First-principles data

1. reaction Mo(CH2CHCH2)Cp(CO)2* + O* → Mo(CH2CHCH2)Cp(CO)* + CO2* on Mo(321): rev-vdW-DF2 (remark: this method puts whole depositions too far uphill) ΔE$_r$ (each adsorbed species calculated separately) 0.51 eV
2. the reaction Ru(Cp)* + O* → Ru(cyclo[CCHCHCHCH])* + OH* on Ru(10-11): r²SCAN+rVV10//rev-vdW-DF2 (remark: this method puts whole depositions too far uphill) ΔE$_r$ (each adsorbed species calculated separately) 0.35 eV